First-principles data

With GGA-PBEsol, we obtain for Sm2FeGe4 (Amm2) a bulk modulus of 91 GPa.